Hf-doped wurtzite Al0.75Sc0.25N with Hf on 6.25% of cation sites and charge-compensating vacancies on 2.08% of cation sites, unstressed, one Al32Sc12Hf3N48 SQS, uniform polarity inversion across the flat-layer hexagonal state by r2SCAN+rVV10 (remark: not checked against measurements) => polarization switching barrier 84.8 meV per formula unit, energy of the switched state relative to the initial state, with the dopant sites unchanged 9.5 meV per formula unit, spontaneous polarization P_s (half the switched charge along c) 101.7 μC/cm2
polar orthorhombic Hf0.5Zr0.5O2 whose cation sites are 6.25% Gd and 3.12% Ti, with 1.56% of the O sites vacant to compensate, stress-free, single Zr15Hf14Gd2TiO63 special quasirandom structure, collective polarization reversal through the nonpolar tetragonal intermediate by HSE06 on r2SCAN+rVV10 geometries (remark: not checked against measurements) => polarization switching barrier 32.1 meV per formula unit
wz-GaN with a cation-site B concentration of 16.7%, (0001) epitaxial film, biaxial strain of 0%, alloy modelled by one Ga40B8N48 SQS, spatially uniform P reversal passing through hexagonal BN-like layers by HSE06 on r2SCAN+rVV10 geometries (remark: not checked against measurements) => polarization switching barrier 402.0 meV per formula unit
polar orthorhombic (Pca21) ZrO2 with Y on 6.25% of the cation sites and Ta on 6.25% of the cation sites, (001) film at -2% biaxial strain, one quasi-random Zr28Y2Ta2O64 cell, uniform polarization reversal through the tetragonal structure by LDA (remark: not checked against measurements) => polarization switching barrier 31.4 meV per formula unit, energy of the switched state relative to the initial state, with the dopant sites unchanged -3.7 meV per formula unit, spontaneous polarization P_s (half the switched charge along c) 60.8 μC/cm2
O-deficient orthorhombic Pca2_1 Hf0.25Zr0.75O2 with uncompensated vacancies on 3.12% of the O sites, stress-free, single Zr24Hf8O62 special quasirandom structure, collective polarization reversal through the nonpolar tetragonal intermediate by LDA (remark: not checked against measurements) => polarization switching barrier 50.0 meV per formula unit, energy of the switched state relative to the initial state, with the dopant sites unchanged 0.6 meV per formula unit, spontaneous polarization P_s (half the switched charge along c) 58.8 μC/cm2
polar orthorhombic HfO2 (space group 29) with a cation-site Ti fraction of 6.25%, (111)-oriented film at +1% epitaxial strain, biaxial, one Hf30Ti2O64 special quasirandom structure, uniform switching through the t-phase by PBEsol (remark: not checked against measurements; the tetragonal structure is distorted) => polarization switching barrier 71.4 meV per formula unit, energy of the switched state relative to the initial state, with the dopant sites unchanged 3.6 meV per formula unit, spontaneous polarization P_s (half the switched charge along c) 51.5 μC/cm2
polar orthorhombic HfO2 (space group 29) with a cation-site Ti fraction of 12.5%, fully relaxed, one Hf28Ti4O64 SQS, lowest unconstrained polarization switching pathway found for 32 f.u. by PBEsol (remark: not checked against measurements; the saddle is unconfirmed) => polarization switching barrier 44.5 meV per formula unit
polar orthorhombic ZrO2 (space group 29) with a cation-site Ti fraction of 6.25%, (001) film, -2% biaxial strain, one Zr30Ti2O64 SQS, lowest-barrier unconstrained switching path found, 32 f.u. by PBEsol (remark: not checked against measurements; the path passes a structure below both polar states) => polarization switching barrier 25.6 meV per formula unit
polar orthorhombic (Pca21) Hf0.5Zr0.5O2 with Ti on 18.8% of the cation sites, stress-free, one quasi-random Hf13Zr13Ti6O64 cell, uniform polarization reversal with the polar and spacer layers swapping roles by PBEsol (remark: not checked against measurements) => polarization switching barrier 42.0 meV per formula unit, energy of the switched state relative to the initial state, with the dopant sites unchanged -5.9 meV per formula unit, spontaneous polarization P_s (half the switched charge along c) 48.7 μC/cm2
Sc-doped polar orthorhombic Hf0.5Zr0.5O2 (Pca2₁) with Sc on 6.25% of cation sites and charge-compensating vacancies on 1.56% of O sites, (001) film, -2% biaxial strain, Hf15Zr15Sc2O63 SQS cell, homogeneous polarization switching via Pbcm with O crossing the cation planes by r²SCAN (remark: not checked against measurements) => polarization switching barrier 143.0 meV per formula unit, energy of the switched state relative to the initial state, with the dopant sites unchanged 2.4 meV per formula unit, spontaneous polarization P_s (half the switched charge along c) 66.5 μC/cm2
polar orthorhombic (Pca21) ZrO2 with Ta on 3.12% of the cation sites and N on 1.56% of the anion sites, at zero stress, one Zr31TaO63N SQS realization, spatially uniform switching, roles of polar and spacer layers exchanged by r2SCAN+rVV10 (remark: not checked against measurements; the band's highest image may be no saddle; another path to the same state is lower) => polarization switching barrier 102.6 meV per formula unit
wurtzite GaN in which Zn replaces 6.25% of the cations and 2.08% of the N sites are left vacant for charge compensation, fully relaxed, one Ga45Zn3N47 SQS, lowest unconstrained polarization switching pathway found for 48 f.u. by LDA (remark: not checked against measurements) => polarization switching barrier 110.6 meV per formula unit
polar orthorhombic (space group No. 29) HfO2 with Sn on 6.25% of cation sites and uncompensated V_O on 1.56% of the O sublattice, stress-free, single Hf30Sn2O63 special quasirandom structure, collective polarization reversal through the nonpolar tetragonal intermediate by PBEsol (remark: not checked against measurements; the tetragonal structure is distorted) => polarization switching barrier 68.0 meV per formula unit, energy of the switched state relative to the initial state, with the dopant sites unchanged 28.0 meV per formula unit, spontaneous polarization P_s (half the switched charge along c) 49.2 μC/cm2
Pb-doped polar orthorhombic HfO2 (Pca2₁) with Pb on 3.12% of cation sites and charge-compensating vacancies on 1.56% of O sites, stress-free, single Hf31PbO63 special quasirandom structure, collective polarization reversal through the nonpolar tetragonal intermediate by r²SCAN (remark: not checked against measurements; the tetragonal structure is no minimum here, so the path may pass by others) => polarization switching barrier 83.3 meV per formula unit, energy of the switched state relative to the initial state, with the dopant sites unchanged 42.0 meV per formula unit, spontaneous polarization P_s (half the switched charge along c) 47.2 μC/cm2
wz-ZnO with a cation-site Cd concentration of 33.3%, unstressed, one Zn32Cd16O48 SQS, uniform polarity inversion across the flat-layer hexagonal state by r²SCAN (remark: not checked against measurements) => polarization switching barrier 96.8 meV per formula unit, energy of the switched state relative to the initial state, with the dopant sites unchanged 0.1 meV per formula unit, spontaneous polarization P_s (half the switched charge along c) 77.0 μC/cm2
polar orthorhombic HfO2 (space group Pca2_1) with 6.25% of the cations replaced by La and 3.12% by W, fully relaxed, one Hf29La2WO64 SQS, lowest unconstrained polarization switching pathway found for 32 f.u. by r2SCAN+rVV10 (remark: not checked against measurements) => polarization switching barrier 39.6 meV per formula unit
polar orthorhombic (space group No. 29) Hf0.5Zr0.5O2 with Si on 6.25% of cation sites and uncompensated V_O on 3.12% of the O sublattice, at zero stress, one Hf15Zr15Si2O62 SQS realization, spatially uniform switching, roles of polar and spacer layers exchanged by LDA (remark: not checked against measurements; the polar phase is strongly distorted) => polarization switching barrier 33.9 meV per formula unit, energy of the switched state relative to the initial state, with the dopant sites unchanged 21.7 meV per formula unit, spontaneous polarization P_s (half the switched charge along c) 40.9 μC/cm2
wz-Ga0.75Sc0.25N with a cation-site Lu concentration of 2.08%, unstressed, one Ga35Sc12LuN48 SQS, uniform polarity inversion across the flat-layer hexagonal state by r2SCAN+rVV10 (remark: not checked against measurements) => polarization switching barrier 256.2 meV per formula unit, energy of the switched state relative to the initial state, with the dopant sites unchanged 4.2 meV per formula unit, spontaneous polarization P_s (half the switched charge along c) 120.1 μC/cm2
Lu-doped polar orthorhombic HfO2 (Pca2₁) with Lu on 12.5% of cation sites and charge-compensating vacancies on 3.12% of O sites, stress-free, single Hf28Lu4O62 special quasirandom structure, collective polarization reversal through the nonpolar tetragonal intermediate by PBEsol (remark: not checked against measurements; the tetragonal structure is distorted) => polarization switching barrier 41.9 meV per formula unit, energy of the switched state relative to the initial state, with the dopant sites unchanged 28.5 meV per formula unit, spontaneous polarization P_s (half the switched charge along c) 43.6 μC/cm2
wz-AlN with a cation-site Sc concentration of 4.17%, fully relaxed, one Al46Sc2N48 SQS, lowest unconstrained polarization switching pathway found for 48 f.u. by r²SCAN (remark: not checked against measurements) => polarization switching barrier 84.1 meV per formula unit
wz-AlN with a cation-site Lu concentration of 33.3%, (0001) epitaxial film, biaxial strain of -1%, alloy modelled by one Al32Lu16N48 SQS, spatially uniform P reversal passing through hexagonal BN-like layers by r2SCAN+rVV10 (remark: not checked against measurements) => polarization switching barrier 384.9 meV per formula unit, energy of the switched state relative to the initial state, with the dopant sites unchanged 2.3 meV per formula unit, spontaneous polarization P_s (half the switched charge along c) 115.1 μC/cm2
polar orthorhombic (space group No. 29) Hf0.5Zr0.5O2 with Ge on 3.12% of cation sites and uncompensated V_O on 3.12% of the O sublattice, stress-free, single Zr16Hf15GeO62 special quasirandom structure, collective polarization reversal through the nonpolar tetragonal intermediate by r²SCAN (remark: not checked against measurements) => polarization switching barrier 48.1 meV per formula unit, energy of the switched state relative to the initial state, with the dopant sites unchanged 27.7 meV per formula unit, spontaneous polarization P_s (half the switched charge along c) 46.2 μC/cm2
wz-AlN with a cation-site In concentration of 8.33%, (0001) film, 0% biaxial strain, one Al44In4N48 SQS, lowest-barrier unconstrained switching path found, 48 f.u. by HSE06 on r2SCAN+rVV10 geometries (remark: not checked against measurements) => polarization switching barrier 89.6 meV per formula unit
Mg-doped polar orthorhombic HfO2 (Pca2₁) with Mg on 3.12% of cation sites and charge-compensating vacancies on 1.56% of O sites, (001) film, +1% biaxial strain, one Hf31MgO63 SQS, lowest-barrier unconstrained switching path found, 32 f.u. by PBEsol (remark: not checked against measurements; the path passes a structure below both polar states) => polarization switching barrier 31.5 meV per formula unit
polar orthorhombic (Pca21) ZrO2 with Ca on 6.25% of the cation sites and compensating vacancies on 3.12% of the O sites, stress-free, one quasi-random Zr30Ca2O62 cell, uniform polarization reversal with oxygen crossing the cation planes, through Pbcm by r²SCAN (remark: not checked against measurements; the polar phase is strongly distorted) => polarization switching barrier 160.8 meV per formula unit, energy of the switched state relative to the initial state, with the dopant sites unchanged 8.0 meV per formula unit, spontaneous polarization P_s (half the switched charge along c) 76.8 μC/cm2
Ca-doped polar orthorhombic Hf0.5Zr0.5O2 (Pca2₁) with Ca on 3.12% of cation sites and charge-compensating vacancies on 1.56% of O sites, (001)-oriented film at -3% epitaxial strain, biaxial, one Zr16Hf15CaO63 special quasirandom structure, uniform switching through the t-phase by r²SCAN (remark: not checked against measurements) => polarization switching barrier 53.6 meV per formula unit, energy of the switched state relative to the initial state, with the dopant sites unchanged 23.4 meV per formula unit, spontaneous polarization P_s (half the switched charge along c) 56.3 μC/cm2
polar orthorhombic HfO2 (space group 29) with a cation-site Ce fraction of 6.25%, (001) film, 0% biaxial strain, Hf30Ce2O64 SQS cell, homogeneous polarization switching via Pbcm with O crossing the cation planes by r2SCAN+rVV10 (remark: not checked against measurements) => polarization switching barrier 166.6 meV per formula unit, energy of the switched state relative to the initial state, with the dopant sites unchanged -0.1 meV per formula unit, spontaneous polarization P_s (half the switched charge along c) 69.4 μC/cm2
P6_3mc GaN, ε = -1% (biaxial), (0001) film, collective wurtzite-to-wurtzite inversion via the layered-hexagonal geometry by r2SCAN+rVV10 (remark: not checked against measurements) => polarization switching barrier 642.7 meV per formula unit
polar orthorhombic (Pca21) HfO2 with Ba on 3.12% of the cation sites and compensating vacancies on 1.56% of the O sites, (111) film at -1% biaxial strain, one quasi-random Hf31BaO63 cell, lowest unconstrained path found for polarization reversal in 32 formula units by LDA (remark: not checked against measurements) => polarization switching barrier 39.7 meV per formula unit
polar orthorhombic (Pca21) HfO2, (001) orientation, -1% biaxial strain, uniform P reversal, polar ↔ spacer layer exchange by r2SCAN+rVV10 (remark: not checked against measurements) => polarization switching barrier 89.5 meV per formula unit, spontaneous polarization P_s (half the switched charge along c) 57.2 μC/cm2
Mg-doped polar orthorhombic Hf0.5Zr0.5O2 (Pca2₁) with Mg on 3.12% of cation sites and charge-compensating vacancies on 1.56% of O sites, (111) film, +1% biaxial strain, one Zr16Hf15MgO63 SQS, lowest-barrier unconstrained switching path found, 32 f.u. by r2SCAN+rVV10 (remark: not checked against measurements; the saddle is unconfirmed) => polarization switching barrier 37.4 meV per formula unit
wz-GaN with a cation-site Lu concentration of 50%, unstressed, one Ga24Lu24N48 SQS, uniform polarity inversion across the flat-layer hexagonal state by r2SCAN+rVV10 (remark: not checked against measurements) => polarization switching barrier 129.1 meV per formula unit, energy of the switched state relative to the initial state, with the dopant sites unchanged 4.3 meV per formula unit, spontaneous polarization P_s (half the switched charge along c) 95.0 μC/cm2